| Formula | Symmetry | System | Functional | Remark | Result |
|---|---|---|---|---|---|
| antipolar Pbca phase of Hf0.5Zr0.5O2 with Sc substituted on 6.25% of the cation sites and 1.56% of the O sites vacant for charge compensation | - | film constrained in plane to the (111) net of the polar phase, biaxially strained by +2%, own lowest-energy orientation, alloy modeled by one Hf15Zr15Sc2O63 SQS | r2SCAN | not checked against measurements | smallest pseudocubic lattice constant 5.075 Å; middle pseudocubic lattice parameter 5.136 Å; max(apc, bpc, cpc) 5.281 Å |
| isolated neutral He–B atom pair | - | lowest-energy state found, with respect to the isolated atoms | scalar-relativistic Hartree-Fock | not checked against measurements | interatomic potential at 0.6 Å 23.44 eV; interatomic potential at 0.7 Å 13.29 eV; interatomic potential at 0.8 Å 7.920 eV; interatomic potential at 0.9 Å 5.123 eV; interatomic potential at 1 Å 3.705 eV; interatomic potential at 1.1 Å 3.013 eV |
| a-InGaZnO (In:Ga:Zn = 1:2:1) | - | In atom (bonded to 6 O; 3.76 Å from the defect) at an O vacancy holding one H (charge +1; as H on metal; the missing O was bonded to 3 Ga; nearest metals Ga at 1.9 Å, Ga at 2.3 Å, Ga at 2.3 Å, Zn at 2.5 Å and Ga at 3.4 Å) | r2SCAN | not checked against measurements; a learned potential made the glass; without the cell's charged background, about 0.2 eV higher per unit of positive charge; with the core hole its sign may differ | initial-state In 1s core-level binding energy shift relative to the In average in the defect-free film 0.12 eV; initial-state In 1s core-level binding energy shift relative to the same atom in the defect-free structure 0.00 eV |
| monoclinic (P21/c) HfO2 with Ti on 18.8% of the cation sites | - | stress-free, one quasi-random Hf26Ti6O64 cell | HSE06 | not checked against measurements | computed E_gap (counting any defect levels) 4.69 eV |
| bond scission in Mo(NH)Cl4* to give MoCl4* and NH* on a β-Mo2N(001) slab terminated by Mo and N atoms | - | - | r2SCAN+rVV10//rev-vdW-DF2 | the same calculation in rev-vdW-DF2 missed its lab check | Ea from the adsorbed reactant 1.09 eV |
| β-phase Si3N4(0001) covered by 6.0 OH and 6.0 NH per nm² | - | tetrakis(ethylmethylamido)hafnium adsorbed, 1.50 nm² periodic slab, gas held at 10 Pa | transition-state theory on optB88-vdW//r2SCAN+rVV10 | not checked against measurements; the slab has a lower form | log10 of the fractional coverage of physisorbed or chemisorbed intact molecules in equilibrium with the gas at 250 °C, not counting reactions -4.0 |
| wurtzite Al0.75Sc0.25N with oxygen substituted on 6.25% of anion sites and a compensating cation-vacancy concentration of 2.08% of cation sites | - | (0001) layer biaxially strained by +1%, one Al35Sc12N45O3 quasirandom cell, no configurational averaging | PBEsol | not checked against measurements | longitudinal wave velocity along the c axis at constant electric displacement 8.80 km/s |
| Sr in place of Hf at the 180° domain wall on (100) in polar orthorhombic (Pca21) HfO2 | - | with the tetragonal pattern reversed and the polar layers in register, charge -2, defect at (0, 0, 0) of the non-polar parent's cell, one defect per 51 Å² of wall, wall moving with oxygen crossing the cation plane | HSE06 on r2SCAN+rVV10 geometries | not checked against measurements; uncorrected for its images' field, which can attract the wall | barrier to the wall stepping through the defect in the more favorable direction 0.107 eV; harder-direction activation barrier for a domain-wall step across the defect 0.385 eV; largest overall uphill energy for the domain wall to get past the defect, easier of the two directions 0.494 eV; overall energy barrier for the domain wall to pass the defect, harder direction 0.553 eV |
| Si(CH2)(CH3)2(OCH3)···Si(OH)(OSiH3)3 product complex formed from Si(CH3)3(OCH3) and Si(O)(OSiH3)3 in the gas phase | - | doublet; second reactant: a molecular model of a non-bridging oxygen, which is an Si-O radical; surface modeled: silica | PBE0-D3(BJ)//ωB97X-D3(BJ) | not checked against measurements | ΔH(298 K) relative to separated reactants -128.2 kJ mol⁻¹ |
| wurtzite AlN containing 41.7 at.% scandium relative to total cations | - | (0001) film, εxx = εyy = -1%, single SQS cell (Al28Sc20N48), single ferroelectric domain | PBEsol | not checked against measurements; functionals disagree widely | piezoelectric modulus d33,f of a laterally clamped film along the surface normal 15.48 pm/V |
| Cu diffusion in the Σ9 symmetric tilt grain boundary of fcc Al with (221) boundary plane and [1-10] tilt axis | - | - | PBEsol | the same calculation in r2SCAN missed its lab check | sum of migration energy along [1-10] and any defect formation energy 0.49 eV; sum of migration energy along [11-4] and any defect formation energy 0.99 eV; change in diffusion activation energy from bulk to boundary (direction of lowest activation energy) -0.85 eV; segregation-corrected activation energy difference, Qgb + E_seg − Q_bulk (easiest direction) -1.24 eV |
| interstitial oxygen in amorphous indium zinc oxide (In:Zn = 1:2) | - | site optimized at q = 0 to a peroxide unit, with Zn neighbors 2.04, 2.05 and 2.11 Å from one O and 2.01 and 2.02 Å from the other | HISS | a learned potential made the glass; not checked against measurements, and a related check on crystals missed; a single hole may be bound too weakly; one site in one model | effective correlation energy U_eff -0.94 eV |
| a-InGaZnO (In:Ga:Zn = 4:1:1) | - | Ga atom (bonded to 4 O; 3.44 Å from the defect) at an O vacancy holding two H (charge 0; as two H on metals; the missing O was bonded to 3 In and 1 Ga; nearest metals In at 2.2 Å, In at 2.2 Å, In at 2.2 Å, Ga at 2.3 Å and In at 3.1 Å) | LAK on r2SCAN geometries | such values missed their lab check; a learned potential made the glass; the sign means little, as η is near 1 | C_Q (e²qQ/h) of ⁷¹Ga 17.8 MHz |
| hydroxylated monoclinic HfO2(-111), with 2.3 terminal OH and 2.3 bridging OH per nm² | - | surface Hf atom (bonded to 6 O, and to Cl of the adsorbate; 1.6 Å below the adsorbate-free surface's top heavy atom) beside the adsorbed product of the step O-H* + HfCp2Cl2 → O-Hf(C5H5)2Cl* + HCl, coverage 0.76 per nm² | r2SCAN ΔSCF on r2SCAN+rVV10 geometries | its lab check passed, but had no case like this; its calibration, in a metal, may not carry over; the product may have lower forms; less sure for a transition metal in a compound | Hf 4f7/2 XPS peak position on a binding-energy scale zeroed at the adsorbate-free surface's vacuum level and calibrated with one measured line 21.58 eV |
| B in an interstitial site of the (112) symmetric tilt grain boundary about [1-10] in C11b WSi2 | - | 0.82 nm² per solute atom | PBEsol | not checked against measurements | energy of the solute at its most stable segregation site minus that at an interstitial site in bulk WSi2 -2.29 eV |
| the gas-phase dissociative electron attachment e⁻ + HONO → N(OH) + O⁻ | - | parent molecule: nitrous acid | r2SCAN-D4//ωB97X-D3(BJ) | not checked against measurements | thermochemical threshold at 0 K 3.92 eV |
| hafnon (hafnium orthosilicate) | - | H in an interstitial position complexed with H in an interstitial position, charge -2, C2 symmetry, local vibrational mode: the 3rd highest of 4, shared by the defect's H and H | PBEsol at r2SCAN's lattice | - | harmonic frequency 1296 1/cm |
| non-crystalline Al2O3 | - | one H2 molecule, static, min.-energy site, 1 cell, d(center–nearest atom) = 2.46 Å in pristine glass, min. contact d(H···O) = 2.15 Å | r2SCAN+rVV10 | a learned potential made the glass | highest harmonic frequency of the guest (host atoms fixed) 4180 1/cm; ω_harm of the guest (2nd highest mode, fixed host) 750 1/cm; 3rd highest harmonic frequency of the guest (host atoms fixed) 500 1/cm; 4th highest harmonic frequency from the guest-only partial Hessian 400 1/cm; 5th highest harmonic frequency from the guest-only partial Hessian 390 1/cm; 6th highest harmonic frequency from the guest-only partial Hessian 300 1/cm |
| wet-etch step in which HF in water breaks the Si-C bond of the SiC or SiCO model cluster Si(OH)3-CH2SiH3 | - | no further explicit waters, etchant at 1 mol/L, associative path | PBE0-D3(BJ)/SMD//B3LYP-D4 | this method missed its lab check | Gibbs energy change ΔG for forming the prereaction complex from the separated reactants at 25 °C 1.2 kJ mol⁻¹; relative Gibbs energy of TS1 (Si-F bond forming and H transfer, 25 °C, separated reactants taken as zero) 100.1 kJ mol⁻¹; Gibbs free energy of the intermediate (adduct) relative to the separated reactants at 25 °C 55.6 kJ mol⁻¹; relative free energy of TS2 at 25 °C (Si-C cleavage and H transfer, separated reactants taken as zero) 151.3 kJ mol⁻¹; Gibbs free energy change from the separated reactants to the product complex at 25 °C -96.1 kJ mol⁻¹ |
| product complex of the gas-phase protolysis MoH2Cp2 + N2H4 → MoH2(NH2NH)Cp + CpH | - | S = 0 | PW6B95-D3(BJ)//ωB97X-D3(BJ) | not checked against measurements | ΔH(298 K) relative to separated reactants 99.5 kJ mol⁻¹ |
| amorphous In-Zn oxide (In:Zn = 1:5) | - | Zn atom (with a share of the trapped electrons; neighbours O at 1.91, 1.97 and 2.32 Å; nearest metal Zn at 2.48 Å; 4.25 Å from the defect) at interstitial H (charge -1; as a hydroxyl; nearest metals Zn at 2.4 Å, Zn at 2.5 Å, In at 2.6 Å, Zn at 2.7 Å and In at 2.9 Å) | LAK ΔSCF on r2SCAN geometries | not checked against measurements; a learned potential made the glass; it may ionize in a larger cell; metals trap two of the electrons, and in HSE06 such forms are almost never as stable as charge +1; without the cell's charged background, about 0.2 eV higher per unit of positive charge | Zn 2p BE shift vs. mean Zn BE of the defect-free film -0.22 eV |
| a-InGaZnO4 at a low density of 5.53 g/cm³ | - | Ga atom (bonded to 4 O at 1.83 to 1.90 Å) (the highest in coupling of 4 such), quenched sample no. 2, free of defects | r2SCAN | such values missed their lab check; a learned potential made the glass | C_Q (e²qQ/h) of ⁷¹Ga 23.1 MHz; η (EFG) 0.37 |
| gas-phase reaction WF6 + H2O → WF5(OH) + HF | - | - | transition-state theory on ωB97M-V//PBE0-D3(BJ) | not checked against measurements; the barrier from the reactants' complex may be much higher | log10(k′/s⁻¹), with k′ the pseudo-first-order rate constant at 100 Pa co-reactant and 200 °C -5.1; log10(k′/s⁻¹), with k′ the pseudo-first-order rate constant at 100 Pa co-reactant and 300 °C -3.7; log10(k′/s⁻¹), with k′ the pseudo-first-order rate constant at 100 Pa co-reactant and 400 °C -2.7 |
| isolated neutral Cr–Xe atom pair | - | lowest state found, E_int/Vnn, with Vnn the nuclear repulsion energy | scalar-relativistic r2SCAN | not checked against measurements | screening function φ(1.3 Å) 0.00380; screening function φ(1.4 Å) 0.00279; screening function φ(1.5 Å) 0.00206; screening function φ(1.6 Å) 0.00153; screening function φ(1.8 Å) 0.000850; screening function φ(2 Å) 0.000458 |
| aqueous half-reaction [RuF(OH)(H2O)4]²⁺ + H⁺ + e⁻ ⇌ [RuF(H2O)5]²⁺ | - | - | ωB97M-V/C-PCM//B3LYP-D4 with no outer waters | the same calculation in ωB97M-V/SMD missed its lab check | standard redox potential (vs. SHE) 1.87 V |
| F at the asymmetric 60° grain boundary (-9 3 4)/(-5 -1 20) in C11b MoSi2 | - | lowest arrangement found, 3.32 solute atoms per nm² | r2SCAN + Landauer transport | this method missed its lab check on pure metals' clean boundaries; the solute changed the boundary's structure; a lower structure may exist; sensitive to the cell, as the crystal has few channels | segregation-induced change in GB specific resistance 37.2 fΩ m²; AR 58.3 fΩ m²; mean electron reflectivity seen from the (-9 3 4) grain 87.1 %; mean electron reflectivity seen from the (-5 -1 20) grain 89.1 %; areal Landauer conductance 0.01512 ×10¹⁵ S/m² |
| a-InGaZnO (In:Ga:Zn = 2:1:1) | - | O atom (neighbours Ga at 1.88 Å (which has 4 O), In at 2.12 Å (5 O), In at 2.27 Å (6 O), In at 2.51 Å (5 O); 2.84 Å from the defect) at an O vacancy holding one H (charge +1; as H on metal; the missing O was bonded to 3 In and 1 Ga; nearest metals In at 2.0 Å, Ga at 2.0 Å, In at 2.7 Å, In at 3.3 Å and Ga at 3.6 Å) | HSE06 ΔSCF on r2SCAN geometries | not checked against measurements; a learned potential made the glass; without the cell's charged background, about 0.2 eV higher per unit of positive charge | O 1s BE shift vs. mean O BE of the defect-free film 0.56 eV |
| polar orthorhombic (Pca21) HfO2 with Ti on 6.25% of the cation sites | - | stress-free, one quasi-random Hf30Ti2O64 cell | r2SCAN+rVV10 | - | mean Z* of Ti 5.18 e; mean Z* of Hf 5.23 e; mean Z* of O -2.61 e |
| a-InGaZnO (In:Ga:Zn = 1:3:6) | - | O atom (bonded to 1 Ga and 3 Zn at 1.83 to 2.48 Å), quenched sample no. 1, free of defects | HSE06 on r2SCAN geometries | such values missed their lab check; a learned potential made the glass | C_Q(¹⁷O) 3.92 MHz |
| the gas-phase protolysis AlH(CH3)2 + H2O2 → Al(CH3)2(OOH) + H2 | - | - | ωB97X-D3(BJ) | - | activation entropy at 298 K and 1 bar relative to the separated reactants on the singlet surface -160.8 J/(mol K); zero-point vibrational energy contribution to the enthalpy of activation from separated reactants along the singlet path -1.4 kJ mol⁻¹ |
| wurtzite ZnO | P63mc | F on O's site next to a vacancy of Zn, charge +1, spin 1, about Cs symmetry, nucleus: O with 3 Zn at 1.90 Å, 3.43 Å from the atom with the most spin | DD-PBE0 on HSE06 geometries | - | ¹⁷O isotropic hyperfine coupling constant -5.85 MHz; ¹⁷O anisotropic hfi parameter (A∥ − a)/2 -5.07 MHz; ¹⁷O quadrupole coupling constant 2.28 MHz; site spin magnetisation (Voronoi-cell integration) 0.068 electrons |
| the reaction SiH4* → SiH3* + H* on Mo(110) precovered with 8.0 O per nm² | - | 1.12 nm² cell | harmonic transition-state theory on rev-vdW-DF2 | this method missed its lab check on clean surfaces' barriers; the layer rearranges into a higher form than its reference, and a lower one may exist; an adsorbed state may be short-lived; it may split as it lands | log10(k1/s⁻¹), forward step, T = 200 °C 10.8; log10(k1/s⁻¹), forward step, T = 300 °C 11.2; log10(k1/s⁻¹), forward step, T = 400 °C 11.5 |